Computed values

We ran r2SCANh on Mg23Zn8SnS32 (space group P-42m, No. 111) and found that its volume is 22 Å³/atom.

When Cd2SiTe4 (space group I-42m) is calculated with r2SCAN, the magnetic moment is 0.0 μB/atom.

We ran r2SCAN on interstitial B in C49 TiSi2 (space group Cmcm) and found that its binding energy of one added B atom is -2.28 eV, its volume that one added B atom takes up is 11.6 Å³ and its change of the cell's net moment with one B atom added is 0.00 μB.

When CoPd6Cu (space group Fm-3m) is calculated with r2SCAN, the shear modulus is 53 GPa and the Young's modulus is 144 GPa.

When the (10-1) surface of HgIn4Te3 (space group P2/c) is calculated with r2SCAN+rVV10, the surface energy is 0.4 J/m2.

We ran r2SCAN on Sc5As4S (space group Immm) and found that its density is 4.63 g/cm³, its energy above competing phases is 4 meV/atom, its cohesive energy is 5.17 eV/atom and its states at Fermi level is 0.22 per eV per atom.

We ran r2SCAN+rVV10 on a (101)-oriented CuHg2AlTe4 surface (space group I-4, No. 82) and found that its surface energy is 0.5 J/m2.

When Ca3Au2Cd3 (space group P-62m, No. 189) is calculated with r2SCAN, the formation energy is -0.6 eV/atom.

We ran HSE06 on BaMgTe2O7 (space group Ama2, No. 40) and found that its computed band gap is 3.9 eV.

We ran r2SCAN on a (100)-oriented Sr7W4O19 surface (space group C2/m, No. 12) and found that its surface energy is 0.7 J/m2.

When Mg2SnGeN4 (space group Pmn21, No. 31) is calculated with HSE06, the magnetic moment is 0.0 μB/atom.

When the (0001) surface of V4Al2CN (space group P-3m1) is calculated with the study of adsorption in the RPA (on RPBE's orbitals and structures), the energy of CO on one atom less that at its best other site, in the RPA is 0.54 eV.

We ran r2SCAN on a (301)-oriented W2Mo3Si3 surface (space group Ibam, No. 72) and found that its surface energy is 2.7 J/m2.

We ran r2SCAN+rVV10 on Sr2SiS4 (space group Pnma) and found that its density is 3.30 g/cm³, its energy above competing phases is 42 meV/atom and its cohesive energy is 4.80 eV/atom. Measurements on Sr2SiS4 (monoclinic, P21/m) find a density of 3.23 g/cm³ (X-ray density).

When tetragonal PdS is calculated with RPBE, the adsorption energy of O by RPBE is 1.49 eV.

We ran r2SCAN on the (-111) surface of Mg16Sn8Ge8P31N (space group P1) (remark: may be polar) and found that its surface energy is 0.9 J/m2.

We ran HSE06 on CsCaP (space group P4/nmm) and found that its computed least direct gap is 2.64 eV and its computed band gap with spin-orbit coupling is 2.38 eV.

When Ca4PdCu3 (space group Pm, No. 6) is calculated with r2SCAN, the formation energy is -0.3 eV/atom.

When Sr2SnSe4 (space group Ama2, No. 40) is calculated with r2SCAN+rVV10, the formation energy is -1.5 eV/atom.

We ran r2SCAN+rVV10 on K6CdO4 (space group P63mc) and found that its density is 3.24 g/cm³, its energy above competing phases is -35 meV/atom and its cohesive energy is 2.97 eV/atom.

We ran r2SCAN on a neutral Nb vacancy in ZrNb4 (space group C2/m) and found that its change of the net moment by a vacancy is 0.00 μB.

We ran optB86b-vdW on TbGaI (space group P-3m1, No. 164) (remark: 4f moments left out) and found that its magnetic moment is 0.0 μB/atom.

We ran DD-r2SCANH with spin-orbit coupling on Rb3ScV2O8 (space group P-3m1, No. 164) and found that its computed band gap is 6.2 eV.

When CsLuZnSe3 (space group Cmcm, No. 63) is calculated with r2SCAN+rVV10, the bulk modulus is 31 GPa.

We ran r2SCAN on Dy4Cu3Sb8 (space group I-42m, No. 121) (remark: 4f moments left out) and found that its magnetic moment is 0.0 μB/atom.

We ran r2SCAN on a (111)-oriented MoNiP surface (space group Pnma, No. 62) (no spin) and found that its work function is 4.4 eV.

When Zr5Sn4 (space group P63/mcm) is calculated with r2SCAN, the density is 7.69 g/cm³, the energy above competing phases is -38 meV/atom, the cohesive energy is 5.23 eV/atom and the states at Fermi level is 0.48 per eV per atom.

We ran r2SCAN on Fe2Co3Ge (space group P-3m1, No. 164) (remark: on (0001)) and found that its potential of zero charge in r2SCAN is -0.40 V and its double layer's capacitance in r2SCAN is 32.2 μF/cm².

When K2SiP2 (space group Ibam, No. 72) is calculated with HSE06, the magnetic moment is 0.0 μB/atom.

We ran r2SCAN on AgGaCr4S8 (space group F-43m, No. 216) and found that its density is 4.14 g/cm³, its energy above competing phases is -29 meV/atom and its cohesive energy is 4.05 eV/atom.

When famatinite-type In0.25Ga0.75P is calculated with r2SCAN, the formation energy is -0.5 eV/atom.

We ran r2SCAN, against HSE06's band edges on Mg on the Sc site (MgSc) in Sc2TiO5 (space group Cmc21, No. 36) and found that its defect's donor level, below the conduction-band bottom is 3.69 eV, its defect's acceptor level, above the valence-band top is 1.29 eV and its defect's deepest level, from the nearer band edge is 1.29 eV.